Simulation summary

LaIrPtP2 in P4/nmm, no. 129 / DFT (r2SCAN) / spectral reflectance R(λ) at 450 nm: 36 % / spectral reflectance R(λ) at 550 nm: 38 % / spectral reflectance R(λ) at 633 nm: 40 % / spectral reflectance R(λ) at 650 nm: 41 %
Sc4TiRu5 in P4/mmm, no. 123 / DFT (r2SCAN) / spectral reflectance R(λ) at 450 nm: 47 % / spectral reflectance R(λ) at 550 nm: 46 % / spectral reflectance R(λ) at 633 nm: 44 % / spectral reflectance R(λ) at 650 nm: 44 %
Ni2IrPd in R-3m, no. 166 / DFT (r2SCAN) / spectral reflectance R(λ) at 450 nm: 65 % / spectral reflectance R(λ) at 550 nm: 73 % / spectral reflectance R(λ) at 633 nm: 73 % / spectral reflectance R(λ) at 650 nm: 74 %
Sc6C2Bi3 in I4/mmm, no. 139 / DFT (r2SCAN) / spectral reflectance R(λ) at 450 nm: 44 % / spectral reflectance R(λ) at 550 nm: 41 % / spectral reflectance R(λ) at 633 nm: 40 % / spectral reflectance R(λ) at 650 nm: 40 %
Pr3Cu4Sn4 in Immm, no. 71 / DFT (r2SCAN) / spectral reflectance R(λ) at 450 nm: 49 % / spectral reflectance R(λ) at 550 nm: 48 % / spectral reflectance R(λ) at 633 nm: 47 % / spectral reflectance R(λ) at 650 nm: 47 %
Y2AlSn in Amm2, no. 38 / DFT (r2SCAN) / spectral reflectance R(λ) at 450 nm: 37 % / spectral reflectance R(λ) at 550 nm: 45 % / spectral reflectance R(λ) at 633 nm: 43 % / spectral reflectance R(λ) at 650 nm: 43 %
Ti2AuGa3 in Imm2, no. 44 / DFT (r2SCAN) / spectral reflectance R(λ) at 450 nm: 47 % / spectral reflectance R(λ) at 550 nm: 48 % / spectral reflectance R(λ) at 633 nm: 49 % / spectral reflectance R(λ) at 650 nm: 49 %
ErCuGe in P63mc, no. 186 / DFT (r2SCAN) / spectral reflectance R(λ) at 450 nm: 52 % / spectral reflectance R(λ) at 550 nm: 63 % / spectral reflectance R(λ) at 633 nm: 62 % / spectral reflectance R(λ) at 650 nm: 61 %
CrB2 in P63/mmc, no. 194 / DFT (r2SCAN) / spectral reflectance R(λ) at 450 nm: 50 % / spectral reflectance R(λ) at 550 nm: 45 % / spectral reflectance R(λ) at 633 nm: 44 % / spectral reflectance R(λ) at 650 nm: 45 %
Ca2Pd4Ga3Ge in P-4m2 / DFT (r2SCAN) / spectral reflectance R(λ) at 450 nm: 58 % / spectral reflectance R(λ) at 550 nm: 72 % / spectral reflectance R(λ) at 633 nm: 76 % / spectral reflectance R(λ) at 650 nm: 76 %
MgRuB in Fddd, no. 70 / DFT (r2SCAN) / spectral reflectance R(λ) at 450 nm: 49 % / spectral reflectance R(λ) at 550 nm: 50 % / spectral reflectance R(λ) at 633 nm: 51 % / spectral reflectance R(λ) at 650 nm: 51 %
V5CoIr4 in P4/mmm, no. 123 / DFT (r2SCAN) / spectral reflectance R(λ) at 450 nm: 62 % / spectral reflectance R(λ) at 550 nm: 59 % / spectral reflectance R(λ) at 633 nm: 58 % / spectral reflectance R(λ) at 650 nm: 58 %
La2Ni4GaP3 in P-4m2, no. 115 / DFT (r2SCAN) / spectral reflectance R(λ) at 450 nm: 41 % / spectral reflectance R(λ) at 550 nm: 44 % / spectral reflectance R(λ) at 633 nm: 38 % / spectral reflectance R(λ) at 650 nm: 38 %
ordered IrIn0.5Ga0.5 in P4/mmm, no. 123 / DFT (r2SCAN) / spectral reflectance R(λ) at 450 nm: 41 % / spectral reflectance R(λ) at 550 nm: 43 % / spectral reflectance R(λ) at 633 nm: 47 % / spectral reflectance R(λ) at 650 nm: 49 %
CaLaCuAl in F-43m, no. 216 / DFT (r2SCAN) / spectral reflectance R(λ) at 450 nm: 61 % / spectral reflectance R(λ) at 550 nm: 57 % / spectral reflectance R(λ) at 633 nm: 53 % / spectral reflectance R(λ) at 650 nm: 52 %
Y2MnRu3 in R-3m, no. 166 / DFT (r2SCAN) / spectral reflectance R(λ) at 450 nm: 58 % / spectral reflectance R(λ) at 550 nm: 64 % / spectral reflectance R(λ) at 633 nm: 64 % / spectral reflectance R(λ) at 650 nm: 65 %
V2Ni6Cu in P42/mnm / DFT (r2SCAN) / spectral reflectance R(λ) at 450 nm: 69 % / spectral reflectance R(λ) at 550 nm: 68 % / spectral reflectance R(λ) at 633 nm: 63 % / spectral reflectance R(λ) at 650 nm: 63 %
CeTcMnSi2 in I-4m2, no. 119 / DFT (r2SCAN) / spectral reflectance R(λ) at 450 nm: 46 % / spectral reflectance R(λ) at 550 nm: 52 % / spectral reflectance R(λ) at 633 nm: 54 % / spectral reflectance R(λ) at 650 nm: 55 %
Ti4N3 in I4/mmm, no. 139 / DFT (r2SCAN) / spectral reflectance R(λ) at 450 nm: 57 % / spectral reflectance R(λ) at 550 nm: 57 % / spectral reflectance R(λ) at 633 nm: 57 % / spectral reflectance R(λ) at 650 nm: 59 %
MgPdSi2 in P21/m, no. 11 / DFT (r2SCAN) / spectral reflectance R(λ) at 450 nm: 48 % / spectral reflectance R(λ) at 550 nm: 49 % / spectral reflectance R(λ) at 633 nm: 47 % / spectral reflectance R(λ) at 650 nm: 46 %
MnFe in Imma / DFT (r2SCAN) / spectral reflectance R(λ) at 450 nm: 54 % / spectral reflectance R(λ) at 550 nm: 55 % / spectral reflectance R(λ) at 633 nm: 61 % / spectral reflectance R(λ) at 650 nm: 63 %
Mg2Co5B4 in Fmmm, no. 69 / DFT (r2SCAN) / spectral reflectance R(λ) at 450 nm: 44 % / spectral reflectance R(λ) at 550 nm: 48 % / spectral reflectance R(λ) at 633 nm: 51 % / spectral reflectance R(λ) at 650 nm: 51 %
Pt9In2Al in P4/mmm, no. 123 / DFT (r2SCAN) / spectral reflectance R(λ) at 450 nm: 63 % / spectral reflectance R(λ) at 550 nm: 67 % / spectral reflectance R(λ) at 633 nm: 62 % / spectral reflectance R(λ) at 650 nm: 61 %
Ta2WMn in Fm-3m, no. 225 / DFT (r2SCAN) / spectral reflectance R(λ) at 450 nm: 58 % / spectral reflectance R(λ) at 550 nm: 54 % / spectral reflectance R(λ) at 633 nm: 51 % / spectral reflectance R(λ) at 650 nm: 52 %